| Crystal | Symmetry | System | Functional | Remark | Surface formation energy [J m⁻²] |
|---|---|---|---|---|---|
| HfTa(112̄0) surface | R3̄m, No. 166 | thickness t = 10.6 Å | DFT (PBE) | doubtful: it includes the strain energy of another functional's geometry | 2.06 |